Calculated properties

Q: What does PBEsol give for hexagonal Ni3Sn (uniaxially strained by +1% along [0001])?
A: The density of states within about 0.2 eV of the Fermi level is 0.601 states/eV per atom, the energy relative to the unstrained cell is 1.004 meV/atom and the uniaxial stress, positive in tension is 2.576 GPa.

Task: estimate the MGGAC result for Fe5PtCoNi3 (P4mm, #99) (under biaxial strain of +1.6% in the (001) plane, other dimensions fixed).
Answer: density of states within about 0.2 eV of the Fermi level 0.655 states/eV per atom, spin polarisation near the Fermi level -61.52 % and largest spin moment on one atom 3.109 μB

Q: What does r2SCAN give for Ge4Si3C (R3m, #160) (biaxial ε_∥ = -3%, (11-20) plane)?
A: The density of states within about 0.2 eV of the Fermi level is 0.053 states/eV per atom, the energy relative to the unstrained cell is 23.92 meV/atom and the mean in-plane stress, positive in tension is -6.946 GPa.

Task: estimate the HSE06 result for Hf6CuTe2 (P-62m, #189).
Answer: density of states within about 0.2 eV of the Fermi level 0.322 states/eV per atom

Q: What does r²SCAN+D3(BJ)-ATM give for NbSn2Se2S4 (C2/m, #12) (biaxial ε_∥ = +0.75%, (001) plane)?
A: The density of states within about 0.2 eV of the Fermi level is 0.237 states/eV per atom, the energy relative to the unstrained cell is 0.709 meV/atom and the mean in-plane stress, positive in tension is 0.615 GPa.

Task: estimate the HSE06 result for Ge2TeSe6 (C2/m) (+1.6% biaxial strain in the (010) plane, other dimensions held).
Answer: density of states within about 0.2 eV of the Fermi level 0.057 states/eV per atom

Task: estimate the r2SCAN result for Ti5Co3 (P4/mmm, #123) (under 12 GPa).
Answer: density of states within about 0.2 eV of the Fermi level 0.677 states/eV per atom, spin polarisation near the Fermi level 23.51 % and largest spin moment on one atom 1.161 μB

Q: What does r2SCAN give for La4GeAsTe2 (P2/m, #10) (biaxial ε_∥ = -1%, (010) plane)?
A: The density of states within about 0.2 eV of the Fermi level is 0.321 states/eV per atom, the energy relative to the unstrained cell is 2.363 meV/atom and the mean in-plane stress, positive in tension is -1.196 GPa.

Task: estimate the r2SCAN result for In2Al2NAs3 (Amm2) (+6.75% shear strain between [100] and [001]) (remark: doubtful: the average over energy may be far from the value at the Fermi level itself, and can even change the other way).
Answer: density of states within about 0.2 eV of the Fermi level 0.106 states/eV per atom

Q: What does AM05 give for NbIr (P4/mmm)?
A: The density of states within about 0.2 eV of the Fermi level is 0.805 states/eV per atom and the mean Fermi velocity is 6.250 10⁵ m/s.

Task: estimate the r²SCAN-L result for AgAu5In2 (Pmm2, #25).
Answer: density of states within about 0.2 eV of the Fermi level 0.312 states/eV per atom

Task: estimate the mBEEF result for Li4RhAg3 (R-3m).
Answer: density of states within about 0.2 eV of the Fermi level 0.254 states/eV per atom

Q: What does LAK give for Ti2Rh2GaAl (P-6m2, #187)?
A: The density of states within about 0.2 eV of the Fermi level is 0.592 states/eV per atom.

Q: What does PBEsol+SOC give for C15 TiCo2 (Fd-3m)?
A: The density of states within about 0.2 eV of the Fermi level is 1.400 states/eV per atom.

Q: What does mTASK give for Ti5WCo4 (P4/mmm, #123) (under 4 GPa)?
A: The density of states within about 0.2 eV of the Fermi level is 0.869 states/eV per atom.

Q: What does LDA give for TiBr2Cl (Ama2, #40)?
A: The density of states within about 0.2 eV of the Fermi level is 0.759 states/eV per atom, the spin polarisation near the Fermi level is 34.70 % and the largest spin moment on one atom is 0.159 μB.

Q: What does r2SCAN give for Ir3PtPd (R3m, #160) (under 2.5 GPa)?
A: The density of states within about 0.2 eV of the Fermi level is 1.223 states/eV per atom.

Task: estimate the PBEsol result for Mo5Ir (Amm2, #38) (remark: doubtful).
Answer: density of states within about 0.2 eV of the Fermi level 1.143 states/eV per atom

Q: What does PBEsol give for YbGa2P2 (P-3m1, #164)?
A: The density of states within about 0.2 eV of the Fermi level is 0.367 states/eV per atom.

Q: What does PBEsol give for HfPdCu (I4mm, #107) (biaxial ε_∥ = -0.5%, (110) plane)?
A: The density of states within about 0.2 eV of the Fermi level is 0.396 states/eV per atom, the mean Fermi velocity is 4.957 10⁵ m/s, the energy relative to the unstrained cell is 0.932 meV/atom and the mean in-plane stress, positive in tension is -1.931 GPa.

Task: estimate the PBEsol result for nickel trialuminide (P63/mmc, #194) (at the lattice parameters of IrAl3).
Answer: density of states within about 0.2 eV of the Fermi level 0.545 states/eV per atom

Q: What does revTPSS give for La2Ru2GaSi (P4mm, #99) (at the lattice parameters of La2Ru2SnSi)?
A: The density of states within about 0.2 eV of the Fermi level is 0.850 states/eV per atom.

Task: estimate the r²SCAN+SOC result for Cr3Ga (Pm-3n, #223).
Answer: density of states within about 0.2 eV of the Fermi level 0.672 states/eV per atom

Q: What does rVV10 give for SnVS3Se (Pm, #6)?
A: The density of states within about 0.2 eV of the Fermi level is 0.486 states/eV per atom, the spin polarisation near the Fermi level is 51.55 % and the largest spin moment on one atom is 0.788 μB.

Q: What does PBEsol+SOC give for Co4CuIn (F-43m, #216)?
A: The density of states within about 0.2 eV of the Fermi level is 1.339 states/eV per atom, the largest spin moment on one atom is 1.544 μB and the largest orbital moment on one atom, in size is 0.085 μB.

Q: What does r2SCAN give for PdAu5 (C2/m, #12) (at the lattice parameters of NiAu5)?
A: The density of states within about 0.2 eV of the Fermi level is 0.263 states/eV per atom.

Task: estimate the r2SCAN result for CuInSb (I4mm).
Answer: density of states within about 0.2 eV of the Fermi level 0.402 states/eV per atom

Q: What does optB88-vdW give for Fe5CoNi (Cm, #8) (biaxial ε_∥ = -4.5%, (100) plane)?
A: The density of states within about 0.2 eV of the Fermi level is 0.957 states/eV per atom, the spin polarisation near the Fermi level is -57.61 % and the largest spin moment on one atom is 2.641 μB.

Q: What does v2-sregTM give for Y3Ru2In (P4/mmm, #123) (uniaxially strained by +2% along [100])?
A: The density of states within about 0.2 eV of the Fermi level is 0.535 states/eV per atom.

Q: What does r2SCAN give for Pt4Al (I4/m)?
A: The density of states within about 0.2 eV of the Fermi level is 1.010 states/eV per atom.

Task: estimate the rVV10 result for Fe (Fm-3m) (+2.4% shear strain between [001] and [110]).
Answer: density of states within about 0.2 eV of the Fermi level 1.486 states/eV per atom, mean Fermi velocity 3.784 10⁵ m/s, spin polarisation near the Fermi level 3.50 %, largest spin moment on one atom 0.888 μB, energy relative to the unstrained cell 10.27 meV/atom and shear stress 4.839 GPa
When unstrained Fe (fcc, Fm-3m) is measured, the ordered moment is 0.7 μB (for Fe, metastable fcc phase).

Q: What does PBEsol give for Pb2TcO4 (I4/mmm)?
A: The density of states within about 0.2 eV of the Fermi level is 0.305 states/eV per atom.